Computed values

1. m-ZrO2, Cl-for-O substitution paired with a missing Zr atom, charge -1, on the O site with 3 Zr at 2.05 to 2.16 Å, atom: Cl with 1 O at 1.67 Å and 2 Zr at 2.94 to 3.25 Å, part of the defect: PBEsol ΔSCF on r2SCAN geometries (remark: such values missed their lab check, which had only other elements) Cl 2p core-level shift with respect to Cl_O in the +1 charge state 0.67 eV